First-principles data

With DFT-r2SCAN, we obtain for MoNi [P4/mmm] (+0.8% biaxial strain in the (001) plane) a density of states within about 0.2 eV of the Fermi energy of 0.978 states/eV per atom, an average band velocity magnitude at E_F of 4.055 10⁵ m/s, an E_strain of 1.328 meV atom⁻¹ and a mean in-plane stress (negative in compression) of 2.652 GPa. Calculations on Ni₃Pb₂Zn₃ [Pmm2] with DFT-PBE yield a density of states within about 0.2 eV of the Fermi energy of 0.574 states/eV per atom. With DFT-PBEsol, we obtain for Li₂NdSm [Fm3̄m] a density of states within about 0.2 eV of the Fermi energy of 4.316 states/eV per atom, an average band velocity magnitude at E_F of 0.740 10⁵ m/s, a degree of spin polarisation around E_F of 80.56 % and a maximum site-projected spin moment of 5.963 Bohr magnetons. Calculations on ordered ReS₁.₅Se₀.₅ [R3m] with PBE+D3(BJ) yield a density of states within about 0.2 eV of the Fermi energy of 0.803 states/eV per atom. With WC, we obtain for Ir₅Ru [C2/m] (-3.6% uniaxial strain along [001]) a density of states within about 0.2 eV of the Fermi energy of 0.834 states/eV per atom. Calculations on hcp niobium metal [P6₃/mmc] with DFT-PBEsol yield a density of states within about 0.2 eV of the Fermi energy of 1.412 states/eV per atom and an average band velocity magnitude at E_F of 4.626 10⁵ m/s. With DFT-PBEsol, we obtain for N₂TiV [R3̄m] a density of states within about 0.2 eV of the Fermi energy of 0.535 states/eV per atom and an average band velocity magnitude at E_F of 4.811 10⁵ m/s. Calculations on BiP₃Se₂Te₄ [Imm2] with SCAN yield a density of states within about 0.2 eV of the Fermi energy of 0.467 states/eV per atom. With PBE+D3(BJ), we obtain for CuS2 [P63/mmc] (remark: doubtful) a density of states within about 0.2 eV of the Fermi energy of 0.487 states/eV per atom. Calculations on MnSbO3 [R3m] (-3% biaxial strain in the (0001) plane) with RPBE (remark: doubtful) yield a density of states within about 0.2 eV of the Fermi energy of 0.130 states/eV per atom and a degree of spin polarisation around E_F of 99.92 %. Calculations on L10 PdPt with DFT-r2SCAN yield a density of states within about 0.2 eV of the Fermi energy of 1.665 states/eV per atom and an average band velocity magnitude at E_F of 3.564 10⁵ m/s. With DFT-r2SCAN, we obtain for theta-tantalum mononitride (+1% biaxial strain in the (0001) plane) a density of states within about 0.2 eV of the Fermi energy of 0.035 states/eV per atom. With DFT-PBE, we obtain for B2 cobalt monoaluminide [Pm3̄m] a density of states within about 0.2 eV of the Fermi energy of 0.447 states/eV per atom, an average band velocity magnitude at E_F of 3.042 10⁵ m/s, a Voigt–Reuss–Hill shear modulus of 109.1 GPa, a Hill-averaged Young's modulus of 272.5 GPa, an elastic stiffness constant C11 of 279.2 GPa and an elastic stiffness constant C12 of 132.1 GPa. Experiment gives it a Young's modulus of 294 GPa (B2). With DFT-r2SCAN, we obtain for RuFeAl2 [P4/mmm] a density of states within about 0.2 eV of the Fermi energy of 0.760 states/eV per atom, an average band velocity magnitude at E_F of 3.620 10⁵ m/s and a degree of spin polarisation around E_F of -56.93 %. Calculations on ordered NiP₀.₅As₀.₅ [C2/m] (+2.4% biaxial strain in the (100) plane) with DFT-r2SCAN yield a density of states within about 0.2 eV of the Fermi energy of 0.441 states/eV per atom. Calculations on Si₅WZr₄ [R3̄m] (at 6 GPa) with DFT-PBEsol yield a density of states within about 0.2 eV of the Fermi energy of 0.391 states/eV per atom. Calculations on GeTi [Pm3̄m] with BLYP yield a density of states within about 0.2 eV of the Fermi energy of 1.800 states/eV per atom and an average band velocity magnitude at E_F of 2.409 10⁵ m/s. With PBE+D3(BJ), we obtain for Be₂Ge [Fm3̄m] (+0.75% biaxial strain in the (110) plane) a density of states within about 0.2 eV of the Fermi energy of 0.082 states/eV per atom. With DFT (LDA), we obtain for ordered CrSe₀.₅Te₀.₅ [P4mm] (+2.4% uniaxial strain along [100], other dimensions held) a density of states within about 0.2 eV of the Fermi energy of 0.931 states/eV per atom, an average band velocity magnitude at E_F of 2.044 10⁵ m/s, a degree of spin polarisation around E_F of 40.90 % and a maximum site-projected spin moment of 0.377 Bohr magnetons. Calculations on AlRu₂W [Fm3̄m] with DFT-PBE yield a density of states within about 0.2 eV of the Fermi energy of 1.022 states/eV per atom and an average band velocity magnitude at E_F of 2.467 10⁵ m/s. With DFT-PBEsol, we obtain for Ca2CuO2Cl2 [I4/mmm] (+2.4% shear strain between [110] and [001]) a density of states within about 0.2 eV of the Fermi energy of 0.122 states/eV per atom, an E_strain of 0.800 meV atom⁻¹ and a shear stress σ_s of 0.679 GPa. With DFT-PBE, we obtain for AgH₂NaO₂ [Pm] a density of states within about 0.2 eV of the Fermi energy of 0.039 states/eV per atom. With WC, we obtain for CuErSn [F4̄3m] (on the lattice of ErAuSn) a density of states within about 0.2 eV of the Fermi energy of 6.216 states/eV per atom, an average band velocity magnitude at E_F of 0.364 10⁵ m/s, a degree of spin polarisation around E_F of -93.98 % and a maximum site-projected spin moment of 2.504 Bohr magnetons. Calculations on LiLa2ZnTl2 [P-6m2] with DFT-PBE yield a density of states within about 0.2 eV of the Fermi energy of 1.133 states/eV per atom. Calculations on RuB₂ (ruthenium diboride) [Pmmn] (+2% uniaxial strain along [001]) with SCAN yield a density of states within about 0.2 eV of the Fermi energy of 0.200 states/eV per atom. Calculations on PdAl2Sn2 [P-3m1] with DFT-PBE yield a density of states within about 0.2 eV of the Fermi energy of 0.412 states/eV per atom. Calculations on FeMnNiPt [Pmmm] with DFT-PBE yield a density of states within about 0.2 eV of the Fermi energy of 1.092 states/eV per atom, an average band velocity magnitude at E_F of 3.000 10⁵ m/s, a degree of spin polarisation around E_F of -41.69 % and a maximum site-projected spin moment of 3.344 Bohr magnetons. Calculations on AuLi [P63/mmc] (on the lattice of AuSn) with DFT-PBEsol yield a density of states within about 0.2 eV of the Fermi energy of 0.286 states/eV per atom and an average band velocity magnitude at E_F of 7.911 10⁵ m/s. Calculations on ordered W₀.₅Mo₀.₅Pt [Pm] (+1.5% uniaxial strain along [001]) with DFT-PBEsol yield a density of states within about 0.2 eV of the Fermi energy of 0.754 states/eV per atom, an E_strain of 3.503 meV atom⁻¹ and a uniaxial stress (tension positive) of 4.829 GPa. Calculations on PtY₂Zn [P4/mmm] (+0.5% biaxial strain in the (001) plane) with DFT-r2SCAN yield a density of states within about 0.2 eV of the Fermi energy of 0.535 states/eV per atom, an average band velocity magnitude at E_F of 5.236 10⁵ m/s, an E_strain of 0.406 meV atom⁻¹ and a mean in-plane stress (negative in compression) of 0.771 GPa. Calculations on Ge5C3 [P3m1] (at 8 GPa) with DFT-r2SCAN yield a density of states within about 0.2 eV of the Fermi energy of 0.296 states/eV per atom. With DFT-PBEsol, we obtain for Si2GeSn [P3m1] a density of states within about 0.2 eV of the Fermi energy of 0.121 states/eV per atom.